1. Ca3Pd (Pnma), r2SCAN structure, axes c < a < b: HSE ballistic-limit conductance per cross-sectional area, current crossing the (111) plane 0.303 ×10¹⁵ S/m²
2. Nb6Zn7 (R-3m), r2SCAN-optimized geometry: HSE ballistic-limit conductance per cross-sectional area, current crossing the (0001) plane 0.260 ×10¹⁵ S/m², ballistic-limit conductance per cross-sectional area, current crossing the (10-10) plane 0.188 ×10¹⁵ S/m², ballistic-limit conductance per cross-sectional area, current crossing the (11-20) plane 0.186 ×10¹⁵ S/m², ballistic-limit conductance per cross-sectional area, current crossing the (10-11) plane 0.193 ×10¹⁵ S/m²
3. CsCl-type LaTl (Pm-3m), r2SCAN structure: r2SCAN with spin–orbit coupling ballistic-limit conductance per cross-sectional area, current crossing the (001) plane 0.274 ×10¹⁵ S/m², ballistic-limit conductance per cross-sectional area, current crossing the (110) plane 0.284 ×10¹⁵ S/m², ballistic-limit conductance per cross-sectional area, current crossing the (111) plane 0.273 ×10¹⁵ S/m²
4. LuNiGe (Pnma), r2SCAN-optimized geometry with lattice parameters b < a < c: LAK ballistic-limit conductance per cross-sectional area, current crossing the (001) plane 0.340 ×10¹⁵ S/m², ballistic-limit conductance per cross-sectional area, current crossing the (100) plane 0.424 ×10¹⁵ S/m², ballistic-limit conductance per cross-sectional area, current crossing the (010) plane 0.609 ×10¹⁵ S/m², ballistic-limit conductance per cross-sectional area, current crossing the (110) plane 0.555 ×10¹⁵ S/m², ballistic-limit conductance per cross-sectional area, current crossing the (101) plane 0.392 ×10¹⁵ S/m², ballistic-limit conductance per cross-sectional area, current crossing the (011) plane 0.560 ×10¹⁵ S/m²